AuNa5Sb2 [R-3m] by r²SCAN → volume per atom 27.3 Å³ per atom
Os4W [Cmcm] by r²SCAN → volume per atom 14.4 Å³ per atom
Ba2LaO6Re [I4/m] by HSE06 → largest atomic magnetic moment 0.90 μ_B, Js 0.00 T, magnetic energy difference ΔE = E_other − EFM (lowest-energy other order) -55 meV per magnetic atom
B2Mg2MnRh5 [P4/mbm] by r²SCAN → largest atomic magnetic moment 3.84 μ_B, Js 0.00 T, absolute value of the spin polarization at EF 0.0 %, magnetic energy difference ΔE = E_other − EFM (lowest-energy other order) -80 meV per magnetic atom
FeNiP2S2 [P21] by PBE → volume per atom 13.6 Å³ per atom
AgO2Yb [R-3m] by r²SCAN → calculated Eg^dir 0.71 eV
bismuth copper oxysulfide [P4/nmm] by HSE06 → E_form -0.70 eV atom⁻¹
AgAuTi6 [P4/mmm], no spin by r²SCAN → ρ_calc 7.41 g/cm³, cohesive energy 4.24 eV atom⁻¹, Fermi-level density of states 1.75 per eV per atom
B2CRh2U [I4/mmm] by r²SCAN → ρ_calc 10.73 g/cm³, formation energy with respect to competing phases -21 meV atom⁻¹, cohesive energy 6.62 eV atom⁻¹, Fermi-level density of states 0.27 per eV per atom
CsAgF5 [Cmmm] by r²SCAN → magnetic moment per atom 0.00 Bohr magnetons per atom
GaScTi [P63/mmc] by PBE → E_form -0.39 eV atom⁻¹
CNTaTi [R-3m] by r²SCAN → magnetic moment per atom 0.00 Bohr magnetons per atom
Co2F3 [R-3c] by r2SCAN+U → E_form -1.84 eV atom⁻¹
BSe2Zr2 [P-3m1] by r2SCAN+rVV10 → volume per atom 20.6 Å³ per atom
Na2SnS3 [C2/m] by PBEsol → calculated Eg^dir 1.73 eV
γ-Fe2SiO4 [Fd-3m] by r²SCAN → ρ_calc 4.95 g/cm³, formation energy with respect to competing phases 93 meV atom⁻¹, cohesive energy 5.64 eV atom⁻¹, Fermi-level density of states 0.43 per eV per atom [experimental value: density 4.848 g/cm³ (γ, spinel type, X-ray density)]
FeO4ScSr [C2/m] by r2SCAN+U → E_form -2.89 eV atom⁻¹
LaLuS3 [Cmcm] by a fit to the RPA's screening (on r2SCAN's bands) → range-separation parameter of the model dielectric function 1.31 Å⁻¹
Ga4Mo [F-43m] by r²SCAN → volume per atom 16.7 Å³ per atom
K2CoMnS4 [P2/m] by r²SCAN → ρ_calc 3.36 g/cm³, formation energy with respect to competing phases 99 meV atom⁻¹, cohesive energy 3.61 eV atom⁻¹, Fermi-level density of states 0.10 per eV per atom
K4CrS4 [P-421c] by PBE → ρ_calc 2.06 g/cm³, formation energy with respect to competing phases -25 meV atom⁻¹, cohesive energy 3.22 eV atom⁻¹
Na2O2Pt [Immm] by PBE → ρ_calc 6.58 g/cm³, cohesive energy 3.82 eV atom⁻¹
CuEu2S3 [Cmcm] by PBE → magnetic moment per atom 2.17 Bohr magnetons per atom
B6MgTa2 [P6/mmm] by PBE → volume per atom 9.2 Å³ per atom